Simulation summary

Within r2SCAN + T-matrix and Boltzmann transport, a Mg$_{\mathrm{i}}$ center in 3C-SiC (charge state +2, free-carrier scattering neglected) (remark: this method missed its lab check on dopants that give free carriers; the defect's scattering is probably a little low; may not be converged in the phonon mesh) is found to have a lattice thermal conductivity κ$_L$ (300 K, 1e17 defects/cm³) of 504 W/(m·K), a lattice thermal conductivity at 300 K for a defect concentration of 1 × 10¹⁸ cm⁻³ of 496 W/(m·K), a phononic thermal conductivity at 300 K with 1 × 10¹⁹ defects per cubic centimetre of 439 W/(m·K), a lattice thermal conductivity (LTC) with 1 × 10^20 defects/cm^3 at T = 300 K of 279 W/(m·K) and a lattice thermal conductivity at 300 K for a defect concentration of 1 × 10²¹ cm⁻³ of 134 W/(m·K).